When W in Pm-3n (A15 structure, in tension along [100], other stresses relaxed) is calculated with r2SCAN (remark: past the first instability in r2SCAN), the volume change at 30% tensile strain is 17.1 %, the volume change at 32.5% tensile strain is 18.7 %, the volume change at 35% tensile strain is 20.3 %, the volume change at 37.5% tensile strain is 21.9 % and the volume change at 40% tensile strain is 23.5 %.
We ran r2SCAN on an ordered alloy formed by replacing 1 out of every 16 Ru atoms with Mn in elemental ruthenium (Ru) in P6_3/mmc, No. 194 (neutral Ru15Mn cell of symmetry P-6m2, in tension along [0001], other stresses relaxed) and found that its volume change at 11.2% tensile strain is 7.2 %, its volume change at 12.5% tensile strain is 7.9 %, its volume change at 15% tensile strain is 9.4 % and its volume change at 17.5% tensile strain is 10.9 %.
When zirconium(III) nitride (ZrN) in Fm-3m, No. 225 (in tension along [110], other stresses relaxed) is calculated with r2SCAN (remark: past the first instability in r2SCAN), the volume change at 22.5% tensile strain is 11.5 %, the volume change at 25% tensile strain is 12.7 %, the volume change at 27.5% tensile strain is 14.1 %, the volume change at 30% tensile strain is 15.8 %, the volume change at 32.5% tensile strain is 17.7 % and the volume change at 35% tensile strain is 19.8 %.
When an ordered alloy with Cr on 1 of 16 Cu sites in Cu in Fm-3m (neutral Cu15Cr cell of symmetry Im-3m, in tension along [110], other stresses relaxed) is calculated with r2SCAN, the volume change at 1% tensile strain is 0.3 %, the volume change at 2.5% tensile strain is 0.7 %, the volume change at 5% tensile strain is 1.3 %, the volume change at 6.2% tensile strain is 1.4 %, the volume change at 7.5% tensile strain is 1.5 % and the volume change at 8.1% tensile strain is 1.6 %.